Task: estimate the r2SCAN result for ordered PbS0.25Se0.5Te0.25 (space group No. 160).
Answer: unit-cell parameter a 4.396 angstrom and c lattice constant 43.01 angstrom

Q: What does mBEEF give for Ti3VAl2C2 (space group No. 164)?
A: The N(E) within ~0.4 eV of EF is 0.424 states/eV per atom.